When hcp Ru(10-13) with a flat, clean surface (cut with its top layer 0.20 Å above the next, primitive surface cell) is calculated with r2SCAN meta-GGA, the change in the topmost interlayer distance, relative to its unrelaxed value is 1.3 %.

When CO2 on clean β-Ga2O3(010) (molecular adsorption, coverage 0.73 nm⁻²) is calculated with rev-vdW-DF2//r2SCAN+rVV10 (remark: the surface is metastable, as it has a lower form), the adsorption energy, defined as E(adsorbate/surface) − E(surface) − E(free adsorbate) is -1.26 eV.

When the gas-phase reaction W(NtBu)2(NMe2)2 + HF → W(NtBu)2F(NMe2) + HNMe2 is calculated with r2SCAN-D4//PBE0-D3(BJ) (remark: not checked against measurements; the reactants first form a complex; the barrier from the reactants' complex may be much higher), the single-step enthalpy of the transition state relative to separated reactants at 298 K is -36.6 kJ mol⁻¹.

We ran harmonic transition-state theory on optB88-vdW//rev-vdW-DF2 on the Langmuir–Hinshelwood step Zn(C2H5)2* + MoO2F2* → Zn(C2H5)2F* + MoO2F* on Mo(110) (remark: the same calculation in rev-vdW-DF2 missed its lab check on barriers; a lower path, on which other bonds change too, may exist; only an estimate, as no saddle converged) and found that its log10 of the forward rate constant in s⁻¹ at 200 °C, per site at unit coverages is 6.9, its log10 of the forward rate constant in s⁻¹ at 300 °C, per site at unit coverages is 8.1 and its log10 of the forward rate constant in s⁻¹ at 400 °C, per site at unit coverages is 9.0.

We ran r2SCAN meta-GGA on an O atom (bonded to 2 In and 2 Ga; 3.32 Å from the defect) at an O vacancy (charge 0; the missing O was bonded to 2 In and 1 Ga; nearest metals Ga at 1.6 Å, In at 1.9 Å, In at 2.4 Å, Ga at 3.0 Å and Ga at 3.4 Å) in In-Ga-O in the amorphous phase (In:Ga at. ratio 1:2) (remark: not checked against measurements; a learned potential made the glass; with the core hole its sign may differ) and found that its initial-state contribution to the O 1s binding energy shift from the average over O atoms in the defect-free film is 0.34 eV and its initial-state O 1s core-level binding energy shift relative to the same atom in the defect-free structure is 0.10 eV.

When the reaction Si(OH)2F-OSiH3 + HF + CH3COOH (aq, Si-O cleavage, SiO2 cluster model) (3 extra explicit H2O, [preassociated etchant] = 1 M, associative mechanism) is calculated with PBE0-D3(BJ)/SMD//B3LYP-D4 (remark: this method missed its lab check), the ΔG of the product complex vs. separated reactants (25 °C) is 13.2 kJ mol⁻¹.

We ran r2SCAN+rVV10 on Ag single atom on defective free-standing graphene with one C vacancy (adsorbed state, 71-atom supercell of the sheet) and found that its φ on the metal-atom side is 3.85 eV.

We ran LAK on r2SCAN geometries on a Zn atom (bonded to 4 O; 3.97 Å from the defect) at an O vacancy holding one H (charge +1; as H on metal; the missing O was bonded to 1 Ga and 3 Zn; nearest metals Ga at 1.7 Å, Zn at 2.1 Å, Zn at 2.4 Å, Zn at 2.8 Å and Zn at 3.3 Å) in amorphous In-Ga-Zn-O (In:Ga:Zn = 1:3:6) (remark: such values missed their lab check; a learned potential made the glass; the sign means little, as η is near 1) and found that its ⁶⁷Zn quadrupolar coupling constant C_Q is 31.8 MHz.

We ran DD-RSH-CAM on silicon replacing titanium in tetragonal perovskite barium titanate (remark: the perfect host is probably unstable at 0 K; the carriers may be the host's own; a charge may not be stable) and found that its upper limit of the stable charge-state range is 2 e.

When B bound to a monovacancy in titanium [P6_3/mmc] (B adjacent to 12 Ti) is calculated with r2SCAN+rVV10 on rescaled r2SCAN geometries (remark: not checked against measurements), the binding energy E_b between the vacancy and the B interstitial (zero-point vibrations omitted, positive if binding is favourable) is 1.21 eV and the vacancy trap binding energy for the boron interstitial (attraction positive, r2SCAN ZPVE included) is 1.28 eV.

We ran r2SCAN+rVV10 on the reaction AsH3(g) → AsH2* + H* (dissociative adsorption) at the two atoms of one dimer (bare As and bare As) on clean GaAs(001) β2(2×4) (top-dimer site, 2.55 nm² simulation cell) and found that its R(As-As) in the transition-state geometry, new bond is 3.08 Å, its TS distance between the H and As atoms that become bonded is 1.53 Å, its R(As-H) in the transition-state geometry, bond broken is 2.55 Å and its lower bound on the magnitude of the imaginary frequency at the transition state is 455 cm-1.

We ran r2SCAN with semicore states on an O atom (bonded to 1 In and 3 Zn at 1.98 to 2.14 Å) in a-InGaZnO4 model prepared by cooling at 3 K/ps (quenched sample no. 1, free of defects) (remark: such values missed their lab check; a learned potential made the glass) and found that its C_Q(¹⁷O) is -1.53 MHz.

We ran r2SCAN+rVV10//rev-vdW-DF2 on PF* dissociation to F* and P* on the Si-terminated (112) surface of tetragonal MoSi2 (remark: the same calculation in rev-vdW-DF2 missed its lab check) and found that its energy barrier for the surface reaction from the adsorbed initial state is 0.48 eV.

When the reaction O-AlMeCl* + H2O → O-AlCl(OH)* + CH4 (co-reactant's ligand exchange; following O-H* + AlMe2Cl → O-AlMeCl* + CH4; the grafted Al is bonded to one O and two OH of the surface) on hydroxylated (0001) surface of α-Al2O3 with a bridging OH density of 15.3 nm⁻² (A = 1.37 nm² per surface cell) is calculated with r2SCAN+rVV10, the TS distance between the H and C atoms that become bonded is 1.54 Å, the TS distance between the Al and O atoms that become bonded is 2.09 Å, the R(O-H) in the transition-state geometry, bond broken is 1.11 Å, the R(Al-C) in the transition-state geometry, bond broken is 2.26 Å and the lower bound on the magnitude of the imaginary frequency at the transition state is 599 cm-1.

When InP [F-43m] (in uniaxial strain normal to (110), lateral lattice held) is calculated with r2SCAN meta-GGA, the deformation energy ΔE at 1.2% strain in tension is 1.4 meV atom⁻¹, the deformation energy ΔE at 3% strain in tension is 8.5 meV atom⁻¹, the deformation energy ΔE at 6% strain in tension is 32.2 meV atom⁻¹, the deformation energy ΔE at 9% strain in tension is 68.6 meV atom⁻¹, the deformation energy ΔE at 12% strain in tension is 115.2 meV atom⁻¹ and the deformation energy ΔE at 15% strain in tension is 169.5 meV atom⁻¹.

When aluminum at the Σ19 (331)[1-10] symmetric tilt grain boundary in face-centered cubic copper (on an Cu site in the boundary plane, one solute per 1.11 nm²) is calculated with r2SCAN meta-GGA (remark: this method missed its lab check), the segregation energy from substitutional solution in bulk copper (negative when the solute is bound) is 0.00 eV.

When the elementary step CCHCHCHCHO* + O* → CCHCHCHCO* + OH* on Ni(111) is calculated with harmonic transition-state theory on rev-vdW-DF2 (remark: this method missed its lab check on barriers), the log10 of the forward rate constant in s⁻¹ at 200 °C, per site at unit coverages is -0.7, the log10 of the forward rate constant in s⁻¹ at 300 °C, per site at unit coverages is 1.8, the log10 of the forward rate constant in s⁻¹ at 400 °C, per site at unit coverages is 3.6 and the log10 of the site-normalized backward rate constant in s⁻¹ at unit coverages, 300 °C is 0.3.

When rhodium replacing silicon in beta-silicon nitride (lowest-energy structure taken separately for each charge) is calculated with HSE06 hybrid DFT (remark: not checked against measurements), the (0/-1) thermodynamic transition level above the valence band edge is 2.15 eV, the pressure coefficient of the (0/-1) transition level relative to the valence band maximum is 17 meV/GPa and the pressure derivative of the (0/-1) level depth below the conduction-band minimum is -4 meV/GPa.

When the hcp Ru(0001) / W-terminated W5Si3-type W5Si3(110) junction (stack given from the bottom upwards, 16:3 matched surface cells, coherency strain up to 0.9%, azimuthal misorientation 9° between successive crystals' close-packed rows) is calculated with DFT (PBEsol) (remark: the same calculation in r2SCAN missed its lab check; an idealized interface; a lower structure may exist), the work of adhesion of W5Si3 on Ru is 5.69 J m⁻².

We ran r2SCAN-D4//ωB97X-D3(BJ) on the gas-phase ion-pair dissociation e⁻ + TiCl(NH2) → Ti(NH2)⁺ + Cl⁻ + e⁻ (remark: not checked against measurements) and found that its thermochemical threshold E_th(0 K) is 7.92 eV.

We ran r2SCAN meta-GGA on a Zn atom (bonded to 5 O; 3.64 Å from the defect) at an O vacancy holding one H (charge -1; as H on metal; the missing O was bonded to 4 Zn; nearest metals Zn at 1.9 Å, Zn at 2.1 Å, Zn at 2.1 Å, Zn at 2.8 Å and Zn at 3.0 Å) in amorphous In-Ga-Zn-O (In:Ga:Zn = 1:1:4) (remark: such values missed their lab check; a learned potential made the glass; it may ionize in a larger cell; metals trap two of the electrons, and in HSE06 such forms are almost never as stable as charge +1) and found that its ⁶⁷Zn quadrupolar coupling constant C_Q is -14.1 MHz and its η_Q is 0.49.

When O vacancy in the vicinity of the a-InGaZnO4/a-SiO2 interface (6.4 Å into the amorphous InGaZnO4 from interface 1, total charge 0, reaction: the O vacancy + H2 → 2 H on its cations) is calculated with RPBE (remark: one path at one site in one model; may include a change elsewhere in the stack; not checked against measurements), the ΔE_TS vs. neutral site + H2(g) is 1.90 eV and the FS energy referenced to the separated reactants, neutral site and gas-phase H2 is 0.95 eV.

When the vapor-phase ligand metathesis of WCl5 with SiH2Cl2 giving WHCl4 and SiHCl3 is calculated with r2SCAN-D4//ωB97X-D3(BJ) (remark: not checked against measurements; strong spin-orbit coupling is left out), the reaction enthalpy ΔH_r (298 K) is -3.0 kJ mol⁻¹.

We ran r2SCAN ΔSCF on r2SCAN+rVV10 geometries on an N atom (in C9H24HfN3O3; bonded to 2 C and Hf) of the adsorbed product of the step O-Hf(NEtMe)3* + O3 → O-Hf(NEtMe)2(NMeCHMe-OOOH)* (earlier: Hf(NEtMe)4 binds at O-H and loses NEtMe as HNEtMe) on surface-hydroxylated m-HfO2(-111) (2.3 OH_t and 2.3 OH_br per nm²) (coverage 0.76 × 10¹⁴ cm⁻²) (remark: not checked against measurements; the product may have lower forms) and found that its E_B(N 1s) − E_B(N 1s of N bonded to 2 C and one Hf in gaseous TEMAH) is -0.10 eV, its initial-state N 1s CLS (ref. N bound to 2 C and Hf in TEMAH gas) is 0.73 eV and its relaxation contribution to the N 1s chemical shift, referenced to N bonded to 2 C and one Hf in the free Hf(NEtMe)4 molecule is -0.83 eV.